First-principles data

* YAgW2O8 (C2/m): DFT-HSE06 electronic contribution to the dielectric constant 4.17, optical index n 2.04, optical anisotropy Δn 0.096, normal-incidence reflectivity from ε∞ 0.117, electronic polarisability 18.7 Å³ per formula unit
* Y2Zr2O5Se2 (I4/mmm): DFT-r2SCAN electronic contribution to the dielectric constant 5.40, ionic part of the relative permittivity 12.0, optical index n 2.32, optical anisotropy Δn 0.079, normal-incidence reflectivity from ε∞ 0.159, electronic polarisability 27.2 Å³ per formula unit
* SrBiGaO5 (C2/c): DFT-r2SCAN electronic contribution to the dielectric constant 4.30, ionic part of the relative permittivity 11.5, optical index n 2.07, optical anisotropy Δn 0.069, normal-incidence reflectivity from ε∞ 0.122, electronic polarisability 14.5 Å³ per formula unit
* scandium dioxide (ScO2) (C2/m): DFT-HSE06 electronic contribution to the dielectric constant 4.08, optical index n 2.02, optical anisotropy Δn 0.173, normal-incidence reflectivity from ε∞ 0.114, electronic polarisability 3.82 Å³ per formula unit
* Na2Lu2B2TeO10 (P21/c): DFT-HSE06 electronic contribution to the dielectric constant 3.09, optical index n 1.76, optical anisotropy Δn 0.022, normal-incidence reflectivity from ε∞ 0.076, electronic polarisability 19.4 Å³ per formula unit
* BaMn2O(PO4)2 (C2): r2SCAN+U and HSE06 electronic contribution to the dielectric constant 3.17, ionic part of the relative permittivity 5.59, optical index n 1.78, optical anisotropy Δn 0.147, normal-incidence reflectivity from ε∞ 0.079, electronic polarisability 18.7 Å³ per formula unit
* Sr2YSbO6 (R-3): DFT-r2SCAN electronic contribution to the dielectric constant 3.70, ionic part of the relative permittivity 19.0, optical index n 1.92, optical anisotropy Δn 0.026, normal-incidence reflectivity from ε∞ 0.100, electronic polarisability 15.9 Å³ per formula unit
* FeSb2F8 (P-1): r2SCAN+U+rVV10 and HSE06 electronic contribution to the dielectric constant 2.72, ionic part of the relative permittivity 8.82, optical index n 1.65, optical anisotropy Δn 0.093, normal-incidence reflectivity from ε∞ 0.060, electronic polarisability 13.8 Å³ per formula unit
* In2VTe4 (P-3m1): DFT-HSE06 electronic contribution to the dielectric constant 8.00, optical index n 2.83, optical anisotropy Δn 0.057, normal-incidence reflectivity from ε∞ 0.228, electronic polarisability 38.5 Å³ per formula unit
* MgTe2O5 (Pbcn): DFT-r2SCAN electronic contribution to the dielectric constant 4.15, ionic part of the relative permittivity 10.5, optical index n 2.04, optical anisotropy Δn 0.131, normal-incidence reflectivity from ε∞ 0.117, electronic polarisability 14.3 Å³ per formula unit
* InAsS3 (Cmc21): r2SCAN and r2SCAN+rVV10 electronic contribution to the dielectric constant 9.15, ionic part of the relative permittivity 31.4, optical index n 3.02, optical anisotropy Δn 0.864, normal-incidence reflectivity from ε∞ 0.253, electronic polarisability 19.0 Å³ per formula unit
* (O2)SnF5 (C2): r2SCAN+rVV10 and HSE06 electronic contribution to the dielectric constant 2.57, ionic part of the relative permittivity 7.92, optical index n 1.60, optical anisotropy Δn 0.312, normal-incidence reflectivity from ε∞ 0.054, electronic polarisability 8.87 Å³ per formula unit